Simulation summary

Compound, Space group, Functional, Remark, Energy of mixing from Ba3TiMoO8 and Sr3TiMoO8 in the R3m structure [meV/atom]
rhombohedral Ba2SrTiMoO8, R3m, HSE06, doubtful: it includes the strain energy of another functional's geometry, 11.24